Calculated properties

DFT-HSE06 predicts that Mo4WRu3 (space group I4/mmm) has a calculated VBM–CBM gap of 0.00 eV.
r2SCAN+SOC gives tetragonal PdCu₄ (space group I4/m, #87) (+0.75% uniaxial strain along [001]) a calculated VBM–CBM gap of 0.00 eV.
DFT-PBEsol predicts that hexagonal MgMoN₂ (space group P6₃/mmc, #194) has a calculated VBM–CBM gap of 0.73 eV.
DD-r2SCANH+SOC gives monoclinic Na₂ThBr₂I₄ (space group C2/m, #12) a calculated VBM–CBM gap of 5.50 eV.
DFT-r2SCAN predicts that Ti3Cu2 (space group I4/mmm) has a calculated VBM–CBM gap of 0.00 eV.
DFT-HSE06 predicts that monoclinic Mg₃ZnHg₂O₆ (space group Pm, #6) has a calculated VBM–CBM gap of 2.63 eV.
HISS predicts that NaAuCdSiS2Se2 (space group P1) has a calculated VBM–CBM gap of 2.84 eV.
DFT-PBEsol predicts that CsYSSe (space group R3m) (on the lattice of CsScSSe) has a calculated VBM–CBM gap of 1.42 eV.